DFT results

hafnium oxide in Pca2_1, pair made of Zr replacing Hf and F replacing O, charge 0, spin 1/2, on the O site with 3 Hf at a mean 2.10 Å, about C1 symmetry, nucleus: Hf with 7 O at 2.05 to 2.23 Å, 3.38 Å from the atom with the most spin; DD-PBE0 on HSE06 geometries (remark: hardly checked against measurements for such a metal; the electron may be partly the host's own; the isotropic part lacks core polarization); isotropic ¹⁷⁷Hf hyperfine coupling a 25.4 MHz; axial ¹⁷⁷Hf hyperfine coupling b (A∥ = a + 2b) -0.81 MHz